crystal, symmetry, theory, average volume per atom [Å³/atom]
CdZnGeO4, Imma, DFT-LDA, 11.4